Simulation summary

Within PBEsol+D3(BJ)+SOC, a two-dimensional structure of ZnI₂ (remark: without LO-TO splitting) is found to have an ω_max(Γ) of 220 1/cm. Within GGA-PBE, orthorhombic ZrSeS (Imma) (on the lattice of SnSeS) is found to have a calculated electronic band gap of 0.16 eV. Experiment gives ZrSeS (P-3m1) a band gap of 1.46 eV (single crystal, n-type, approximate). Within r2SCAN meta-GGA, TiSi2C3 (I-4m2) is found to have a reciprocal of the direction-averaged inverse hole effective mass of 0.701 m0, a VRH shear modulus G of 96.10 GPa, a Young's modulus (Voigt–Reuss–Hill average) of 248.9 GPa, a C11 of 424.0 GPa and a C12 of 44.64 GPa. Within GW (G0W0 from PBE), cubic BaTiO₃ (-2% biaxial strain in the (001) plane) is found to have a calculated electronic band gap of 2.98 eV. Measurements on unstrained BaTiO3 (Pm-3m) find a band gap of 3.41 eV (thermal gap from high-temperature equilibrium conductivity (above 600 C), conductivity minimum vs PO2). Within Stillinger-Weber (force field), monoclinic Cd₄SSeTe₂ (Pm) (remark: without LO-TO splitting) is found to have an ω_max(Γ) of 339 1/cm. cubic K₂SnBr₆ (Fm3̄m) (at 2 GPa) was studied in DFT-LDA, where its CBM effective mass equals 0.19 m0. MgGeO2 (Cmc21) (+1.5% uniaxial strain along [010]) was studied in r²SCAN+rVV10, where its calculated electronic band gap equals 2.27 eV. Within GFN1-xTB (tight binding), rhombohedral GaIn₄P₄As (R3m) (remark: without LO-TO splitting) is found to have an ω_max(Γ) of 363 1/cm. Within PET-OMat-S (machine-learned potential), hexagonal Li₃Bi (P6₃/mmc) (+1.6% uniaxial strain along [11-20]) (remark: without LO-TO splitting) is found to have an ω_max(Γ) of 388 1/cm. Within GFN1-xTB (tight binding), monoclinic Ti₄MoN₅ (C2/m) (-3% biaxial strain in the (001) plane, other dimensions held) is found to have a strain energy per atom of 26.12 meV/atom and a half-trace of the in-plane stress tensor (compression negative) of -16.25 GPa. hexagonal Li₂TaNbAs₂Cl₂ (P6̄m2) was studied in PBE+D3(BJ), where its formation energy equals -0.58 eV atom⁻¹. monoclinic HfPtSe₄ (C2/m) (-1.5% biaxial strain in the (100) plane, other dimensions held) was studied in rev-vdW-DF2, where its electronic density of states near the Fermi level (within about 0.2 eV) equals 0.163 states/eV per atom, its strain energy per atom equals 4.304 meV/atom and its half-trace of the in-plane stress tensor (compression negative) equals -1.887 GPa. orthorhombic CaHfO3 (Pnma) (+1.5% biaxial strain in the (100) plane, other dimensions held) was studied in GGA-PBE, where its CBM effective mass equals 0.81 m0. Within MACE-MPA-0 (machine-learned potential), monoclinic SnGeO₃ (Cm) is found to have a VRH shear modulus G of 27.33 GPa, a Young's modulus (Voigt–Reuss–Hill average) of 67.74 GPa, a Poisson's ratio from the Hill-averaged bulk and shear moduli of 0.239, a longitudinal sound velocity v_l (polycrystalline) of 3.841 km/s, a polycrystalline shear wave velocity of 2.249 km/s and a Debye characteristic temperature from elastic data of 303.0 K. orthorhombic SiC₃ (Imm2) (+2% uniaxial strain along [100]) was studied in PET-OMat-S (machine-learned potential), where its atomic volume equals 8.3 Å3/atom. Within PET-OMat-S (machine-learned potential), rhombohedral Li₂SnWTe₆ (R3) (remark: without LO-TO splitting) is found to have an ω_max(Γ) of 277 1/cm.